* Ir₃HfB₄ in P6₃/m, no. 176: r2SCAN lightness in the CIE L*a*b* color space 74, a* -1, b* 1, chroma (C*ab) 2
* Ir₂Ca₂Si₂C in C2/m, no. 12: r2SCAN lightness in the CIE L*a*b* color space 70, a* 2, b* 2, chroma (C*ab) 3
* Ir₃YbB₂ in P6/mmm, no. 191: r2SCAN lightness in the CIE L*a*b* color space 74, a* 0.00, b* 1, chroma (C*ab) 1
* IrMgB₄ in Pbam, no. 55: r2SCAN lightness in the CIE L*a*b* color space 69, a* -3, b* 3, chroma (C*ab) 4
* AuCs₄Se in I4₁/amd, no. 141: r2SCAN lightness in the CIE L*a*b* color space 37, a* -4, b* -15, chroma (C*ab) 16
* Au₆PdBa₂Si in R3̄m, no. 166: r2SCAN lightness in the CIE L*a*b* color space 76, a* 3, b* 2, chroma (C*ab) 4
* Sn₂Ru₂Mg in P4/mbm, no. 127: r2SCAN lightness in the CIE L*a*b* color space 74, a* -1, b* 10, chroma (C*ab) 10
* Gd2Rh2Cd in Immm: r2SCAN lightness in the CIE L*a*b* color space 75, a* 1, b* 0.00, chroma (C*ab) 1